Computed values

Calculations on one CO2 molecule in low-density non-crystalline SiO2 (at the bottleneck of one simulation cell, in a ring of 9 Si and 9 O, centered 2.81 Å from the nearest atom of the unperturbed glass, shortest O–O contact 2.72 Å) with r2SCAN+rVV10 (remark: not checked against measurements; the glass is a bond-switching model) yield a percolation barrier for permeation through the glass, measured from the free gas of -0.28 eV, a diffusion activation energy E_D (maximum along the most favourable pathway through the glass, measured from the most stable site) of 0.19 eV and a zero-point vibrational energy correction to the permeation barrier height of 0.03 eV.